DFT results

compound	space group	system	theory	compression modulus [GPa]
AlGaN2	P3m1	1 + 1 superlattice	GGA-PBEsol	196